Simulation summary

HSE predicts that In₈Ga₄Sb₉P₃ in Fmm2 (remark: doubtful: it includes the strain energy of another functional's geometry) has an energy of mixing from In2GaP3 and In2GaSb3 in the P-4m2 structure of 25.56 meV/atom.